| Compound | Space group | System | Theory | Result |
|---|---|---|---|---|
| Ru₃Sc₄Si | P4/mmm | neutral O interstitial defect (Oᵢ), periodic cell with 32 atoms | DFT (r2SCAN) | maximum host-atom displacement Δr_max 0.403 Å |
| O₈Si₃Zn₂ | C2/m | Cd-on-Zn substitution (Cd_Zn), 1/6 substitution | GW (G₀W₀@r2SCAN) | theoretical largest eigenvalue gap in the neighborhood of the Fermi level 5.578 eV; theoretical energy separation between the highest filled and lowest empty states 5.578 eV |